First-principles data

cubic gallium arsenide, (110)-oriented surface, film thickness 22.4 Å / DFT (PBE) / surface energy γ 0.57 J m-2 [measured: surface energy 0.86 J/m² (zinc-blende, (110) face)]
AlNiPdMn in P4mm, (110)-oriented surface, film thickness 8.3 Å / DFT (PBE) / surface energy γ 1.40 J m-2
TaNbC2 in P4/mmm, (110)-oriented surface, film thickness 9.0 Å / DFT (PBE) / surface energy γ 1.51 J m-2
SrPd2BiP in I4mm, (110) surface, 8.9 Å film / optB88-vdW (remark: doubtful: it includes the strain energy of another functional's geometry) / surface energy γ 0.67 J m-2
RuVN in I-4m2, (100)-oriented surface, film thickness 10.1 Å / r2SCAN meta-GGA (remark: doubtful: it includes the strain energy of another functional's geometry) / surface energy γ 1.61 J m-2
fluorite-type cobalt disilicide, (111)-oriented surface, film thickness 9.3 Å / DFT (PBE) / surface energy γ 1.50 J m-2
Al3PN2 in Cmc2_1, (110)-oriented surface, film thickness 15.1 Å / DFT (PBE) / surface energy γ 1.20 J m-2
alpha-molybdenum disilicide, (001)-oriented surface, film thickness 11.8 Å / DFT (PBE) / surface energy γ 2.32 J m-2
Nb2AsP in Pc, (010)-oriented surface, film thickness 9.6 Å / DFT (PBE) (remark: doubtful: it includes the strain energy of another functional's geometry) / surface energy γ 1.82 J m-2
Ta2NbSi6 in C222, (001) surface, 19.8 Å film / DFT (PBE) / surface energy γ 2.40 J m-2
Ti2PtZn in P4mm, (110) surface, 6.8 Å film / MACE-MPA-0 (machine-learned potential) / surface energy γ 1.42 J m-2
delafossite CuInO2 in R-3m, (11-20) surface, 6.6 Å film / DFT (PBEsol) / surface energy γ 0.94 J m-2
SnAgLi2 in F-43m, (110)-oriented surface, film thickness 7.0 Å / r2SCAN+rVV10 (remark: doubtful: it includes the strain energy of another functional's geometry) / surface energy γ 0.90 J m-2
WV in Cmmm, (010)-oriented surface, film thickness 11.0 Å / DFT (PBE) (remark: doubtful: it includes the strain energy of another functional's geometry) / surface energy γ 2.86 J m-2
Al2NP in R3m, (11-20)-oriented surface, film thickness 5.2 Å / RPBE / surface energy γ 0.75 J m-2
magnesium germanium nitride in R3m, (11-20)-oriented surface, film thickness 6.4 Å / DFT (PBEsol) / surface energy γ 1.26 J m-2
chalcopyrite-type zinc tin phosphide, (110)-oriented surface, film thickness 7.9 Å / DFT (PBEsol) / surface energy γ 0.80 J m-2
AlBN2 in P3m1, (11-20) surface, 7.1 Å film / LAK (remark: doubtful: it includes the strain energy of another functional's geometry) / surface energy γ 1.12 J m-2
ε-iron monosilicide, (001)-oriented surface, film thickness 8.8 Å / DFT (PBE) (remark: doubtful: it includes the strain energy of another functional's geometry) / surface energy γ 2.40 J m-2
yttrium niobate in P2_1, (100)-oriented surface, film thickness 10.2 Å / DFT (PBEsol) / surface energy γ 1.05 J m-2
D03 trimanganese silicide, (110)-oriented surface, film thickness 5.9 Å / DFT (PBEsol) (remark: doubtful) / surface energy γ 2.71 J m-2
CrMoC2 in P-3m1, (10-10)-oriented surface, film thickness 4.9 Å / PBE+D2 (remark: doubtful: it includes the strain energy of another functional's geometry) / surface energy γ 2.96 J m-2
RhAgO2 in P6_3/mmc, (10-10)-oriented surface, film thickness 7.9 Å / MACE-MPA-0+D3(BJ) (machine-learned potential) / surface energy γ 1.20 J m-2
AlGa2NAs2 in I-4m2, (100)-oriented surface, film thickness 7.5 Å / DFT (PBE) (remark: doubtful: it includes the strain energy of another functional's geometry) / surface energy γ 0.54 J m-2
InBPAs in P3m1, (11-20)-oriented surface, film thickness 5.6 Å / PET-MAD-S 1.6 (machine-learned potential) / surface energy γ 0.47 J m-2
PtK2S2 in Immm, (010)-oriented surface, film thickness 10.3 Å / DFT-LDA / surface energy γ 0.63 J m-2
Zn2CdMgO4 in Amm2, (010)-oriented surface, film thickness 12.0 Å / r2SCAN+rVV10 / surface energy γ 2.76 J m-2
quartz-type germania, (0001)-oriented surface, film thickness 9.6 Å / MACE-MPA-0 (machine-learned potential) / surface energy γ 0.49 J m-2
BaMg2N2 in P2/m, (110) surface, 10.7 Å film / PET-OMAD-S (machine-learned potential) / surface energy γ -0.17 J m-2
rutile tin dioxide, (001)-oriented surface, film thickness 4.8 Å / PW91 (remark: doubtful: it includes the strain energy of another functional's geometry) / surface energy γ 1.95 J m-2
wurtzite CdTe in P63mc, (11-20) surface, 11.7 Å film / r2SCAN meta-GGA / surface energy γ 0.24 J m-2
2H-silver, (0001)-oriented surface, film thickness 7.1 Å / DFT-LDA / surface energy γ 1.19 J m-2 [measured: Ag (Fm-3m): mean surface energy 1.14 J/m² (crystal-vapor)]